Task: estimate the r2SCAN with independent particles and G0W0's gap, at 589 nm result for rhombohedral InNaCs$_2$H$_6$ [R$\bar{3}$m] (gap: G0W0, wavelength: 589, thickness: 500).
Answer: n at 589 nm (for ħω < direct E$_g$) 1.82 and birefringence at 589 nm (if below the direct band gap) 0.003

Q: What does DFT (r2SCAN) give for trigonal K$_4$Te$_2$CO$_3$ [P$\bar{3}$m1]?
A: The enthalpy of formation is -1.5 eV/atom.

Q: What does r2SCAN+U give for monoclinic ThCoI$_4$Br$_2$ [C2]?
A: The enthalpy of formation is -1.1 eV/atom.

Q: What does r2SCAN+rVV10 give for SnBr2 [P4322]?
A: The D$_{calc}$ is 4.36 g/cm^3, the energy relative to the most stable decomposition products is 62 meV per atom and the cohesive energy per atom is 2.91 eV/atom.
Experimentally, SnBr2 (Pnma) has a density of 4.923 g/cm³ and a cohesive energy of 2.71 eV per atom (heats of formation).